DFT results

compound	symmetry	functional	result
LaPtAl	P$\bar{6}$2m, #189	r2SCAN meta-GGA	Fermi-level density of states g(E$_{F}$) in the presence of SOC 0.56 per eV per atom; cohesion energy calculated with SO coupling 5.30 eV atom⁻¹
Ca$_{12}$Rh$_{5}$	I4/m, #87	r2SCAN meta-GGA	Ca 3d contribution to N(E$_{F}$) in states per eV per Ca atom 0.25; Rh 4d contribution to N(E$_{F}$) in states per eV per Rh atom 0.14
Mg$_{14}$FeSn	Amm2, #38	r2SCAN meta-GGA	average Bader volume of Mg 14.5 Å3; average Bader volume of Fe 49.4 Å3; average Bader volume of Sn 49.1 Å3
VCrNi$_{6}$	Pmm2, #25	r2SCAN meta-GGA	electronic DOS at the Fermi energy 0.87 per eV per atom
Sc4NiRu2Zn	R-3m	r2SCAN meta-GGA	magnitude of C$_{Q}$(Ru) 11.8 MHz; highest nuclear quadrupole resonance frequency of ruthenium 3.53 MHz; main component V$_{zz}$ of the EFG tensor at Zn -0.38 ×10²¹ V/m²; η$_{Q}$(Zn) 0.00; magnitude of C$_{Q}$(Zn) 1.13 MHz; highest nuclear quadrupole resonance frequency of zinc 0.338 MHz
MnNiSi$_{2}$	P2$_{1}$, #4	r2SCAN meta-GGA	magnetic moment 0.00 μB per atom
La2Cu2Al	C2/c	r2SCAN meta-GGA	(ρλ)_max (worst transport axis) 27.3 ×10⁻¹⁶ Ω m²
Ba$_{2}$AgAu$_{2}$	C2/m, #12	r2SCAN meta-GGA	electronic DOS at the Fermi energy 0.50 per eV per atom